Computed values

| formula | space group | theory | result |
|---|---|---|---|
| AuTe2S | P-1 | r2SCAN+rVV10 | stiffness matrix element C44 6.7 GPa; stiffness matrix element C55 19.8 GPa; stiffness matrix element C66 8.2 GPa; stiffness matrix element C14 -0.3 GPa; stiffness matrix element C15 -1.5 GPa; stiffness matrix element C16 -0.8 GPa |
| PtPd3As8 | R-3 | r2SCAN | stiffness matrix element C11 223 GPa; stiffness matrix element C12 74.7 GPa; stiffness matrix element C13 90.6 GPa; stiffness matrix element C33 207 GPa; stiffness matrix element C44 90.5 GPa; stiffness matrix element C14 24.2 GPa |
| MnCaB2O5 | P21/c | r2SCAN+U | stiffness matrix element C11 205 GPa; stiffness matrix element C12 70.8 GPa; stiffness matrix element C13 93.7 GPa; stiffness matrix element C22 153 GPa; stiffness matrix element C23 61.7 GPa; stiffness matrix element C33 169 GPa |
| trizinc diantimonide | P-421m | r2SCAN | stiffness matrix element C11 83.6 GPa; stiffness matrix element C12 24.6 GPa; stiffness matrix element C13 41.4 GPa; stiffness matrix element C33 91.4 GPa; stiffness matrix element C44 33.3 GPa; stiffness matrix element C66 16.4 GPa |
| ZnSr2AsN | P21/m | r2SCAN | stiffness matrix element C46 3.8 GPa |
| NbULiO6 | P21/c | r2SCAN | stiffness matrix element C46 -8.0 GPa |
| La4BiTe2S | P2/m | r2SCAN+rVV10 | stiffness matrix element C44 52.8 GPa; stiffness matrix element C55 51.3 GPa; stiffness matrix element C66 35.4 GPa; stiffness matrix element C15 -22.8 GPa; stiffness matrix element C25 23.8 GPa; stiffness matrix element C35 -0.4 GPa |
| Al3Cu3Zr2Sc | Amm2 | r2SCAN | stiffness matrix element C44 67.2 GPa; stiffness matrix element C55 101 GPa; stiffness matrix element C66 101 GPa |